Compound	Space group	Case	Theory	Remark	Result
ZrC	Fm-3m	Mg on Zr's site	DFT-r2SCAN	-	net Bader charge of magnesium 1.70 e; magnetic moment on the Mg atom 0 μB; Ω_rel -0.7 Å^3; shortest Mg-C interatomic distance 2.41 angstrom
Ge(111) with 1 ML on-top H (one per top Ge) and 7.2 O/nm² adsorbed	-	removal of one surface atom as GeO(g), 1.25 nm² slab cell	r2SCAN+rVV10	not checked against measurements; an upper bound	E_rem, lowest value among the sites found, any ligands sourced from the surface 4.09 eV
Mg adatom on Os(0001)	-	-	r2SCAN+rVV10	this method missed its lab check on metal adatoms	adsorption energy relative to the free atom (negative = bound) -2.869 eV
T-phase (P42/nmc) Hf0.5Zr0.5O2 (112) film with 7 layers of metal ions and vacuum on both sides	-	bare slab with cations ordered in alternating Hf and Zr planes, Miller indices for a 3.6 × 3.6 × 5.2 Å cell	HSE06 on r2SCAN+rVV10 geometries	not checked against measurements; it may have no barrier to the lower form; only metastable	surface energy (mean of both faces) 1.50 J/m^2; magnitude of the vacuum-level offset between the two faces 0.14 eV